Simulation summary

Within optB86b-vdW, Mg2YAg (F-43m) is found to have a lowest Γ-point phonon frequency excluding acoustic modes (imaginary reported as negative) of 104.4 1/cm. Hg2Ge2P3Sb (C2) was studied in HSEsol, where its atomic volume equals 23.6 Å^3/atom. Within LDA, spinel Ge2SiN4 (+1% (111) biaxial strain) is found to have a calculated direct gap Eg,dir of 1.508 eV. Sn3Ge5 (Cm) was studied in HSE06, where its calculated energy band gap equals 0.00 eV.